| Formula | System | Theory | Remark | Harmonic wavenumber [cm-1] |
|---|---|---|---|---|
| (101) surface of α-cristobalite SiO$_{2}$ with 4.9 Q³ silanols/nm² | band of the bend of OH bonded to Hf and Si (one mode per cell) at the reacting site after the step Hf-O-H* + ZnEt2 → Hf-O-ZnEt* + C2H6 (earlier: HfCl4 binds at O-H and loses Cl as HCl, then H2O replaces the grafted group's Cl with OH, releasing HCl (three times)), 1.6 nm² supercell | rev-vdW-DF2 | such values missed their lab check in r2SCAN+rVV10; the product may have lower forms | 975 |